Computed values

TiMo3S5Se3 (Cm), Sb_Se defect (site 2 of 3), 1/6 substitution
functional: OFR2
D(E) averaged from about 0.4 eV below to about 0.4 eV above E_F: 0.517 states/eV per atom

Hg3Zn5Te8 (Cm), Cu_Zn defect (site 3 of 4), 1/10 substitution
functional: PBEsol
substitution energy E_sub: 0.90 eV

Hf2TaGe6 (C222)
functional: HSE06
D(E) averaged from about 0.4 eV below to about 0.4 eV above E_F: 0.241 states/eV per atom

MgCd2ZnO4 (C2/m), Cu_Cd defect, 1/8 substitution
functional: PET-OMat-S (machine-learned potential)
substitution energy E_sub: 1.48 eV

GaAl6Sb7 (R3m), v_Al[0] defect (site 5 of 6), supercell of 42 atoms
functional: r²SCAN
remark: doubtful: the moment doesn't fit the electron count, so bands are partly filled on this k-mesh
net spin magnetisation per cell: 1.222 Bohr magnetons
largest local spin magnetic moment μ_spin: 0.162 Bohr magnetons

KAlTi2O6 (C2/c), (010) facet, thickness t = 11.4 Å
functional: r²SCAN
EA: 2.71 eV

Mg3Cd2ZnS6 (P3m1), Al_Zn defect, 1/4 substitution
functional: PBEsol
remark: doubtful: the moment doesn't fit the electron count, so bands are partly filled on this k-mesh
net spin magnetisation per cell: 0.546 Bohr magnetons
largest local spin magnetic moment μ_spin: 0.033 Bohr magnetons

SrTaF7 (P2_1/m), Cl_F defect (site 3 of 5), 1/28 substitution
functional: HSE06
calculated largest E_g near the Fermi energy: 6.031 eV
calculated E_LUMO − E_HOMO: 6.031 eV